Simulation summary

Ti-substituted Pca2₁ ZrO$_{2}$, 12.5% of cation sites, (111) film, -2% biaxial strain, Zr$_{28}$Ti$_{4}$O$_{64}$ SQS cell, homogeneous polarization switching via Pbcm with O crossing the cation planes; r2SCAN+rVV10 (remark: this method missed its lab check; real films switch at far lower fields); intrinsic coercive field from the maximum slope of the switching path, forward: 10.7 MV/cm; E$_{c}$,int from the path's maximum slope, backward direction: 10.4 MV/cm
amorphous Ga-Zn oxide (Ga:Zn = 1:5), O atom (bonded to 1 Ga and 2 Zn at 1.82 to 1.96 Å) (the higher in coupling of 2 such), defect-free, quenched sample 7; HSE06 on r2SCAN geometries (remark: such values missed their lab check; a learned potential made the glass); C_Q (e²qQ/h) of ¹⁷O: 5.42 MHz
bare (110) surface of InAs, etch step *In + *AsH2 + HF(g) → *In-F + AsH3(g) (HF turning AsH2 into AsH3; once the site has reacted with 2 HF), 1.57 nm² supercell; rev-vdW-DF2//r2SCAN+rVV10 (remark: not checked against measurements); E$_{ads}$ = E(surface + reactant) − E(surface) − E(reactant): -0.59 eV; E$_{rxn}$ (non-interacting products minus non-interacting reactants): 0.45 eV; reaction energy from separated reactants to separated products at the most favorable site found: 0.33 eV; final-state energy relative to the separated reactants (products still adsorbed): -0.33 eV; E$_{des}$ of the gaseous product: 0.78 eV
pristine tungsten (110) substrate, intact adsorbed Sn(NMe2)4, adsorbed at an areal density of 0.88/nm²; r2SCAN on r2SCAN+rVV10 geometries (remark: at best metastable, as a reacted form is lower); work function with the adsorbate present: 3.91 eV
the first transition state in the aqueous cleavage of the Si-N bond of SiF3-NHSiH3 (a cluster model of silicon nitride) by H3PO4, 1 further explicit water, etchant at 1 mol/L, associative path; at this point: Si-O forms; ωB97M-V/SMD//B3LYP-D4; WBI(Si–N_leaving): 0.82; intrinsic atomic orbital (IAO) charge on the Si center: 2.02 e; IAO atomic charge on the departing N atom: -1.20 e; Wiberg bond order of the Si–O bond being formed: 0.19
amorphous Ga-Zn oxide (Ga:Zn = 1:1), Zn atom (bonded to 4 O; 3.58 Å from the defect) at an O vacancy (charge 0; the missing O was bonded to 3 Ga; nearest metals Ga at 1.5 Å, Ga at 1.9 Å, Ga at 2.1 Å, Zn at 3.2 Å and Zn at 3.6 Å); HSE06 on r2SCAN geometries (remark: such values missed their lab check; a learned potential made the glass; includes a lasting rearrangement of the glass); ⁶⁷Zn quadrupole coupling constant (C_Q): 22.8 MHz
cubic Y2O3 [Ia-3], Ca on Y's site next to Si on Y's site, charge +1, C1 symmetry, local vibrational mode: the 2nd highest of 4, mainly a stretch of O-Si; RPBE at r2SCAN's lattice (remark: its lab check passed, but had no case like this); ω$_{harm}$: 747 1/cm
polar o-phase of ZrO$_{2}$ (Pca2₁), on a (101) polar-phase template at 0% epitaxial strain, each phase in its own minimum-energy orientation; LDA (remark: not checked against measurements); energy referenced to the polar Pca21 film: 0.0 meV per formula unit
4H-silicon carbide, Ga$_\text{Si}$-F$_\text{i}$, 4H polytype, charge -1, spin 1/2, on the hexagonal site of Si, about C1 symmetry, nucleus: Si with 4 C at 1.83 to 1.89 Å, 1.83 Å from the atom with the most spin, mean of 2 alike; r2SCAN on HSE06 geometries (remark: this charge is never the stable one); net unpaired spin inside the atomic Voronoi polyhedron: 0.008 electrons
α-cristobalite SiO$_{2}$(101) with 4.9 single Si-OH groups per nm², reaction O-H* + Co(acac)2 → O-Co(acac)* + Hacac (first ligand exchange), surface cell area 1.63 nm²; HSE06-D3(BJ)//r2SCAN+rVV10 (remark: r2SCAN+rVV10 missed its lab check on barriers; a structure isn't fully relaxed); ΔE$_{TS}$ with reactants at infinite separation as reference: -0.97 eV
clean (10$\bar{1}$0) AlN, reaction AsH3(g) → AsH2* + H* (dissociative adsorption; AsH2 goes to the Al atom and H to the N atom) at two bonded surface atoms (bare Al and bare N), 1.23 nm² surface cell; RPBE//r2SCAN+rVV10 (remark: not checked against measurements); E(pre-reaction complex) − E(surface) − E(gas-phase reactant): -0.40 eV; product energy relative to the isolated reactants: -1.63 eV
a-InGaZnO (In:Ga:Zn = 1:4:1), Ga atom (bonded to 5 O; 2.40 Å from the defect) at interstitial H (charge +1; as a hydroxyl; nearest metals Ga at 2.4 Å, Ga at 2.4 Å, Ga at 2.7 Å, In at 3.1 Å and Ga at 3.1 Å); r2SCAN (remark: not checked against measurements; a learned potential made the glass; without the cell's charged background, about 0.2 eV higher per unit of positive charge; with the core hole its sign may differ); Ga 1s binding energy shift without final-state effects, relative to the Ga average in the defect-free film: 0.46 eV; initial-state contribution to the Ga 1s binding energy shift, referenced to the same atom with no defect present: 0.38 eV
Br_S-doped HfS$_{2}$ (P-3m1) at 5.56% site fraction, 1.7×10²¹ Br/cm³, layered bulk, periodic dopants (q = 0), undoped r2SCAN+rVV10 cell, w/o SOC; r2SCAN on r2SCAN+rVV10 geometries (remark: not checked against measurements); electron–dopant coupling strength (RMS matrix element × cell volume, Δk = 0.76 Å⁻¹, 0.17 eV from the CB edge): 21 eV Å³
alpha-Al2O3 [R-3c], Cl on O's site next to Ge on Al's site, charge -1, spin 1/2, about C1 symmetry, nucleus: Cl with 3 Al at 2.12 to 2.22 Å and 1 Ge at 2.65 Å, part of the defect, 2.65 Å from the atom with the most spin; r2SCAN on HSE06 geometries; net unpaired spin inside the atomic Voronoi polyhedron: 0.061 electrons
a-InGaZnO (In:Ga:Zn = 1:3:6), O atom (bonded to 1 Ga and 3 Zn; 3.62 Å from the defect) at an O vacancy holding one H (charge -1; as H on metal; the missing O was bonded to 1 In, 1 Ga and 2 Zn; nearest metals Zn at 1.6 Å, Zn at 1.8 Å, Ga at 2.2 Å, In at 2.3 Å and Zn at 2.6 Å); r2SCAN (remark: not checked against measurements; a learned potential made the glass; it may ionize in a larger cell; metals trap two of the electrons, and in HSE06 such forms are almost never as stable as charge +1; without the cell's charged background, about 0.2 eV higher per unit of positive charge; with the core hole its sign may differ); O 1s binding energy shift without final-state effects, relative to the O average in the defect-free film: 0.48 eV; initial-state contribution to the O 1s binding energy shift, referenced to the same atom with no defect present: -0.08 eV
hydrogen-terminated germanium (111) with one Ge-H bond per top-layer atom, etch step (*Ge)3GeBr + HBr(g) → (*Ge)2GeBr2 + *GeH (HBr breaking the Ge-Ge back bond), 1.25 nm² supercell; r2SCAN+rVV10; zero-point energy correction to the barrier relative to the adsorbed reactant: -0.06 eV; zero-point vibrational energy (ZPVE) contribution to the transition state energy relative to isolated reactants: -0.02 eV; zero-point contribution to the adsorption energy of the reactant: 0.03 eV; ΔZPE of reaction, from isolated reactants to product: 0.06 eV
single Cl atom inserted into amorphous Ta$_{4}$N$_{5}$, no ZPVE, mean of per-cell values; RPBE on rescaled r2SCAN geometries (remark: not checked against measurements; a most stable site has a host atom moved to another place, and a lower one may have been missed; an unconverged hop may be higher; leaves out a cell with no converged saddle; for H in metallic glasses such barriers are mostly above the measured ones; a learned potential made the glass); diffusion energy barrier: 3.72 eV
reaction Rh(Me-amd)(CO)2(g) + AlH3(N(CH3)3)(g) → Rh(s) + AlH2(Me-amd)(g) + N(CH3)3(g) + 2 CO(g) + 1/2 H2(g), Me-amd: N,N'-dimethylacetamidinate; r2SCAN+rVV10//rev-vdW-DF2 (remark: this method missed its lab check, putting depositions too far uphill); E$_{elec}$(products) − E$_{elec}$(reactants): 0.55 eV; ΔG$_{rxn}$ (200 °C, each gas at 1 bar): -1.26 eV; ΔG$_{rxn}$ (300 °C, each gas at 1 bar): -1.60 eV; ΔG$_{rxn}$ (400 °C, each gas at 1 bar): -1.94 eV
O$_{2}$ on Pt(111) bearing a (2×2) quarter layer of O at fcc sites, not dissociated, surface concentration 0.94E14 cm-2; r2SCAN+rVV10; surface deformation energy: 0.05 eV; deformation energy of the adsorbate: 0.05 eV; interaction energy of the deformed adsorbate and surface: -0.49 eV; nonlocal dispersion contribution to the adsorption energy: -0.19 eV; ZPE change on adsorption: 0.03 eV; ω$_{max}$ of the adsorbate (harmonic): 1313 1/cm
indium zinc oxide (amorphous, 1 In per 2 Zn), O atom (neighbours Zn at 1.89 Å (which has 5 O), Zn at 1.98 Å (2 O), Zn at 2.01 Å (5 O), In at 2.16 Å (6 O); 3.8 Å from the defect) at an O vacancy holding one H (charge -1; as H on metal; the missing O was bonded to 5 Zn; nearest metals Zn at 1.8 Å, Zn at 1.9 Å, Zn at 2.1 Å, Zn at 2.2 Å and Zn at 2.3 Å); r2SCAN (remark: such values missed their lab check; a learned potential made the glass; it may ionize in a larger cell; metals trap two of the electrons, and in HSE06 such forms are almost never as stable as charge +1); C_Q (e²qQ/h) of ¹⁷O: -1.44 MHz; EFG asymmetry parameter η: 0.22
gaseous SiH(NiPr2), name: (diisopropylamido)hydridosilicon; binary-encounter-Bethe (BEB) theory on G0W0 levels//ωB97X-D3(BJ) (remark: not checked against measurements); total electron-impact ionization cross section Q$_{ion}$(70 eV): 24.0 Å²; total electron-impact ionization cross section Q$_{ion}$(100 eV): 23.0 Å²; total electron-impact ionization cross section Q$_{ion}$(200 eV): 17.9 Å²; total electron-impact ionization cross section Q$_{ion}$(500 eV): 10.3 Å²; total electron-impact ionization cross section Q$_{ion}$(1000 eV): 6.20 Å²
Si dangling bond back-bonded to three O atoms near the interface of SiO$_{2}$ on Si$_{0.5}$Ge$_{0.5}$(001) strained to Si, 3.6 Å into the amorphous SiO2 from interface 2, total charge 0, reaction: Si• + NH3 → Si-NH2 + H; r2SCAN (remark: one path at one site in one model; the bonds that change differ from those named; an end point may not be fully relaxed; more than one step, with one saddle converged; the products have a lower arrangement; only H's modes are counted; not checked against measurements); ZPE correction to the forward barrier (H): -0.262 eV; ZPE correction to the forward barrier (D): -0.185 eV; change in reverse barrier height due to zero-point energy, H case: 0.037 eV; zero-point energy correction to the reverse barrier for deuterium: 0.026 eV; ZPE correction to the reaction energy (H): -0.299 eV; ZPE correction to the reaction energy (D): -0.211 eV
gold (Au) [Fm$\bar{3}$m], substitutional Ir (Au site) at the 1/2⟨110⟩ dislocation of 60° character, dislocation with b = 1/2⟨110⟩ lying along ⟨110⟩ in the (111) slip plane, defect–image distance 8.7 Å along the line; PBEsol (remark: the same calculation in r2SCAN missed its lab check in other metals); dislocation binding energy E$_{b}$ (E$_{b}$ > 0 means attraction): 0.04 eV
F-covered Co(0001) (1.2 F atoms per nm² on the terrace), etch step *CoF + *F → CoF2(g) (the Co is an adatom, and takes F from the terrace), surface unit cell of 0.84 nm²; rev-vdW-DF2//r2SCAN+rVV10 (remark: not checked against measurements; the open-shell product is less sure); largest cumulative energy rise from any state to a later one on the reaction and desorption pathway: 2.64 eV
gaseous Ni(EtCp)H, name: (ethylcyclopentadienyl)hydridonickel; G0W0@ωB97X-D3(BJ)//ωB97X-D3(BJ) (remark: not checked against measurements); binding energy of occupied level 31 counted down from the HOMO, degenerate levels counted once: 18.3 eV; binding energy of occupied level 32 counted down from the HOMO, degenerate levels counted once: 20.5 eV; binding energy of occupied level 33 counted down from the HOMO, degenerate levels counted once: 22.6 eV; binding energy of occupied level 34 counted down from the HOMO, degenerate levels counted once: 24.8 eV; binding energy of occupied level 35 counted down from the HOMO, degenerate levels counted once: 27.4 eV
Ta2C [P-3m1], interstitial In; RPBE on r2SCAN geometries (remark: not checked against measurements; it pushes an atom of C off its site); solution energy of In relative to bulk In: 8.79 eV
m-HfO$_{2}$($\bar{1}$11) fluorinated to 18.3 F per nm², ligand transfer F* + SiFCl3 → Cl* + SiF2Cl2, which hands Cl to a top Hf atom (originally bonded to 5 F and 3 O), surface unit cell of 1.31 nm²; rev-vdW-DF2//r2SCAN+rVV10 (remark: r2SCAN+rVV10 missed its lab check on barriers; the barrier may be largely the molecule's release from another site; the starting site has a lower form; the surface is metastable, as it has a lower form); E(TS) − E(adsorbed state): 1.09 eV; saddle-point energy relative to the separated reactants: 0.70 eV; activation energy of the reverse reaction, measured from the adsorbed products: 0.59 eV
free-standing (001) slab of polar orthorhombic (Pca21) Hf$_{0.5}$Zr$_{0.5}$O$_{2}$ with 6 cation layers, P along c, Hf and Zr in alternate planes, 1×2 periodicity, 2 OH⁻ on the positive polar surface and 2 H⁺ on the negative polar surface, doping 2 Nd_Hf and 1 V_O per 53 Å², dopant sites in the top cation layer of the positive polar surface; r2SCAN on r2SCAN+rVV10 geometries (remark: not checked against measurements; includes a lasting rearrangement of the host; sensitive to the arrangement of H); dopant-induced shift in the vacuum-level step ΔE$_{vac}$ (P+ surface minus P− surface): -0.35 eV
2H-WSe2 (P63/mmc) with Ru on 4.17% of the W sites (6.7×10²⁰ cm⁻³), bulk layered crystal, periodic array of neutral dopants, at the undoped r2SCAN+rVV10 lattice, site symmetry mm2, no spin-orbit coupling; HSE06 on r2SCAN+rVV10 geometries (remark: not checked against measurements; another form is close in energy, and other methods may prefer it); average energy above the valence band maximum of the Ru d level in the conduction band: 1.97 eV; E$_{min}$ − E$_{VBM}$ for the Ru d level in the conduction band: 1.94 eV; energy above the valence band edge of the top of the Ru d level in the conduction band: 2.02 eV; electron occupancy of the resonant Ru d level in the CB: 0.0 %; degree of localisation on Ru of the Ru d level in the conduction band: 32 %
rutile titanium dioxide [P4$_{2}$/mnm], Os$_\text{Ti}$, spin-polarized, total moment 0 μB at charge state +4 and 1 μB at charge state +3; DD-r2SCAN (remark: an unsure charge correction; depends on the cell's size; such values missed their lab check); energy released on relaxing charge state +4 from the equilibrium geometry of charge state +3 to its own: 0.78 eV; Huang–Rhys factor on the q = +4 potential energy surface, starting from the q = +3 structure: 15; effective vibrational energy ħΩ of the charge +4 state along the +4/+3 configuration coordinate: 44 meV; energy released on relaxing charge state +3 from the equilibrium geometry of charge state +4 to its own: 0.80 eV; Huang–Rhys factor on the q = +3 potential energy surface, starting from the q = +4 structure: 15; effective vibrational energy ħΩ of the charge +3 state along the +4/+3 configuration coordinate: 43 meV
hexagonal lanthanum oxide, Co$_\text{La}$, spin-polarized, total moment 4 μB at charge state 0 and 3 μB at charge state -1; DD-r2SCAN (remark: such values missed their lab check); emission bandwidth at 0 K for electron capture by a center of charge 0: 0.58 eV
reaction SiH$_{2}$Cl$_{2}$* → SiHCl$_{2}$* + H* on Ni-terminated δ-Ni$_{2}$Si(100) (axes b < a < c) precovered with 5.7 Cl per nm², 1.05 nm² surface supercell; optB88-vdW//rev-vdW-DF2 (remark: the same calculation in rev-vdW-DF2 missed its lab check on clean surfaces' barriers; the layer rearranges into a higher form than its reference, and a lower one may exist); forward activation barrier from the adsorbed reactant: 0.34 eV; activation energy of the reverse reaction from the separately adsorbed products: 0.50 eV